- tetragonal H8 Hf3 Zr1 in I4/mmm: RPA@r2SCAN ΔE_mix vs. I4/mmm ZrH₂ and I4/mmm HfH₂ -0.713 meV/atom